formula  symmetry  system  theory  remark  result
β-Si₃N₄(0001) functionalized with NH₂ at 6.0/nm² and NH at 6.0/nm²  -  band of the symmetric C-H stretch of CH2 bonded to C and Si (mixed with the symmetric C-H stretch of CH3 bonded to O; one mode per cell) at the reacting site after the step N-H* + Si(nPr)(OMe)3 → N-Si(nPr)(OMe)2* + MeOH, 1.5 nm² cell  rev-vdW-DF2  the product may have lower forms  mean length of the stretching bonds 1.108 Å
ZnF₂(101)  -  reaction ZnCl* + F* + HCl(g) → ZnCl2* + HF(g) at a top Zn atom (originally bonded to 5 F), 1.32 nm² cell  HSE06-D3(BJ)//r²SCAN+rVV10  not checked against measurements; a state may be metastable  reaction energy of the ligand's uptake -0.38 eV
hexagonal La₂O₃  -  germanium–nitrogen defect pair (GeLa–NO), charge +1, spin 1/2, on the O site with 4 La at a mean 2.39 Å, about C1 symmetry, nucleus: La with 6 O at 2.33 to 2.64 Å and 1 N at 3.26 Å, 3.26 Å from the atom with the most spin  HSE06 hybrid DFT  this charge is never the stable one  net spin on the atom (in its Voronoi cell) 0.000 electrons; net d spin on the atom (in its PAW sphere) -0.001 electrons
m-ZrO₂  -  niobium–yttrium defect pair (NbZr–YZr), charge 0, atom: O with 1 Nb at 1.89 Å, 1 Zr at 2.20 Å and 1 Y at 2.24 Å, 1.9 Å from the defect  r2SCAN meta-GGA  -  Bader charge of O (ground state) -1.22 e; change in the Bader charge of O (from the perfect crystal) 0.08 e
wurtzite GaN  P63mc  Fe on Ga's site next to P on N's site, charge -1, Cs symmetry, local vibrational mode: the highest of 3, mainly a stretch of Ga-P, in a phonon gap  r2SCAN meta-GGA  its lab check passed, but had no case like this  harmonic wavenumber 476 cm-1
4H-SiC  -  chlorine–phosphorus defect pair (ClC–PSi), 4H polytype, charge +1, Cs symmetry, local vibrational mode: the highest of 3, mostly of atoms other than the defect's P, in a phonon gap  r2SCAN meta-GGA  its lab check passed, but had no case like this  harmonic wavenumber 677 cm-1; harmonic wavenumber (¹³C in place of ¹²C at a C 1.81 Å from the defect's P) 659 cm-1
amorphous In-Ga-Zn oxide (In:Ga:Zn = 3:2:1)  -  O atom (of a hydroxyl; neighbours Zn at 2.08 Å (which has 4 O), In at 2.15 Å (6 O), In at 2.32 Å (6 O); H at 0.999 Å; 1.0 Å from the defect) at interstitial H (charge +1; as a hydroxyl; nearest metals In at 2.5 Å, Zn at 2.5 Å, Zn at 2.8 Å, In at 2.9 Å and In at 3.0 Å)  r²SCAN with a full core hole  such values missed their lab check; a learned potential made the glass  shift of the onset of the O K-edge absorption (relative to the same atom without the defect) 1.66 eV; shift of the centroid of the O K-edge absorption (relative to the same atom without the defect) 1.01 eV
clean wurtzite ZnO(10-10)  -  ordered monolayer of the carboxylic acid C12H25NO2 (R-COOH → RCOO* + H*, R = 11-aminoundecyl, H* on a surface anion), 2.98 molecules per nm², 1 per cell  rev-vdW-DF2  not checked against measurements  reaction energy per molecule (from the uncoated surface and the gas, negative if favourable) -3.20 eV; reaction energy per area (from the uncoated surface and the gas, negative if favourable) -9.6 eV/nm²
diamond-cubic Ge  Fd-3m  Al on Ge's site next to In on Ge's site, net spin 1 μB at charge -1 and 0 μB at charge -2  HISS  the pair isn't bound at some charges; such barriers missed their lab check, and real ones can be far lower  classical capture barrier from the configuration-coordinate curves (electron capture at charge -1) 0.08 eV; Marcus capture barrier (electron capture at charge -1) 0.10 eV; Marcus capture barrier (hole capture at charge -2) 0.22 eV
the aqueous oxidation of the Ge-Ge bond of Ge(OGeH3)3-GeH3 (a cluster model of germanium under its native oxide) by HO2⁻  -  3 further explicit waters, etchant at 1 mol/L, an alternative to the lowest path found, multistep oxidation  r²SCAN-D4/SMD//B3LYP-D4  this method missed its lab check; rough, as a constrained structure stands in for a saddle; ωB97M-V's barriers for Ge and SiGe are far above those from measured etch rates  Gibbs energy barrier at 25 °C (largest rise from the reactants or any minimum reached first) 52.9 kJ/mol
SnF₄(001)  -  reaction Sn(acnac)3* + F* → Sn vacancy + SnF(acnac)3(g) (acnac = 4-iminopent-2-en-2-olate) at a top Sn atom (originally bonded to 6 F), 1.65 nm² cell  RPBE//r²SCAN+rVV10  not checked against measurements; a state may be metastable  desorption energy of the etch product 1.29 eV
the reaction Pt(CH3)2(cod)(g) + 10 (CH3)2NNH2(g) → Pt(s) + 10 CH3NCH2(g) + 10 HCN(g) + 19 H2(g)  -  cod: 1,5-cyclooctadiene  ωB97M-V with measured sublimation enthalpies  this method missed its lab check  reaction enthalpy at 298 K 13.84 eV
gaseous WBr3  -  name: tungsten tribromide  binary-encounter-Bethe (BEB) theory on G0W0 levels//ωB97X-D3(BJ)  not checked against measurements  peak total electron-impact ionization cross section 18.4 Å²; electron energy at the peak of the ionization cross section 61 eV
t-phase Hf₀.₅Zr₀.₅O₂ (P42/nmc) doped with 3.12% La (cation-site basis) and 1.56% F (anion-site basis)  -  stress-free, one quasi-random Zr16Hf15LaO63F cell  r²SCAN+rVV10  this method missed its lab check  energy relative to the polar Pca21 phase 49.6 meV per formula unit
CH₃OH* → CH₃O* + H* step on iridium(111) carrying 2.5 preadsorbed N,N'-dimethylacetamidinate (Me-amd) ligands per nm²  -  1.61 nm² cell, Me-amd: N,N'-dimethylacetamidinate  rev-vdW-DF2  this method missed its lab check on clean surfaces' barriers; any barrier to entering the layer is left out  energy of the transition state relative to the gas-phase reactant -0.03 eV
c-BAs  -  molybdenum in an interstitial position (Moᵢ), neutral  PBEsol (partly with r²SCAN force constants) + T-matrix  not checked against measurements; from a small supercell, whose images affect the defect strongly; the force constants are rough  lowest resonant phonon-scattering frequency (sharp or broad, from the scattering phase shifts) 3.1 THz